DFT results

[PET-OMat-S (machine-learned potential)] Al3Ga3PAs5 (space group R3, no. 146): C44 = 34.22 GPa, highest phonon frequency at q = 0 for the cell used in the calculation = 381.9 cm^-1, Poisson's ratio (Hill) = 0.239, HV (empirical estimate) = 6.118 GPa, polycrystalline longitudinal sound velocity = 5.331 km/s, polycrystalline transverse sound velocity = 3.122 km/s
[r2SCAN meta-GGA] Ba3SrIn2Ga2O10 (space group P1, no. 1) (remark: doubtful: it includes the strain energy of another functional's geometry): E_form = -2.50 eV/atom
[HSE12s] (010)-oriented MgCd2S3 surface (space group Cmc2_1, no. 36), film thickness 3.5 Å (remark: doubtful: it includes the strain energy of another functional's geometry): surface formation energy = 0.34 J/m²
[DFT (PBEsol)] Ba4Se3Te (space group Pmmm, no. 47): E_form = -1.97 eV/atom
[HSE06 hybrid DFT] Ni6HfGe4 (space group P-6m2, no. 187), Cu substitutional on Ni (11-fold site), 1 out of 18: substitution energy E_sub = 0.68 eV
[DFT (PBEsol)] LaRu4Cu3O12 (space group Im-3, no. 204), P substitutional on O, 1 out of 24: substitution energy E_sub = 2.88 eV
[r2SCAN meta-GGA] YPd2Si (space group P6_3/mmc, no. 194), neutral native Y interstitial, 32-atom supercell, elemental reference states (remark: doubtful): defect formation enthalpy ΔHf = 1.66 eV
[HSE06 hybrid DFT] Co2PtNiCu4 (space group P3m1, no. 156): magnetic moment = 0.59 μB/atom
[DD-r²SCANH] KDP-type H6AsNO4, C substitutional on N, 1 out of 4 (remark: doubtful: the cell's symmetry or starting geometry may have kept it from a lower structure): computed largest Eg near the Fermi energy = 5.852 eV, computed energy separation between the highest filled and lowest empty states = 0.000 eV, largest on-site spin moment = 0.242 μ_B
[DFT (PBEsol)] MnIr3Al2 (space group P-3m1, no. 164), Ge substitutional on Al, 1 out of 12: N(E) within ~0.4 eV of EF = 0.333 states/eV per atom, spin polarisation in the vicinity of the Fermi level = 72.27 %, largest on-site spin moment = 3.476 μ_B
[mBJ] MgAg2TiS4 (space group I-4, no. 82): hole conductivity effective mass (directional harmonic mean) = 1.368 m₀
[SevenNet-l3i5 (machine-learned potential)] Mn5Co (space group Cmmm, no. 65): lowest q = 0 optical phonon frequency ν_opt (minus sign if imaginary) = 190.9 cm^-1